First-principles data

crystal	method	remark	log10 of an upper bound on the high-pressure rate constant in s⁻¹ (200 °C)	log10 of an upper bound on the high-pressure rate constant in s⁻¹ (300 °C)	log10 of an upper bound on the high-pressure rate constant in s⁻¹ (400 °C)
the gas-phase reaction CoF → Co + F	a collision-limit estimate on ωB97M(2)//PBE0-D3(BJ)	not checked against measurements	-31.4	-23.2	-17.5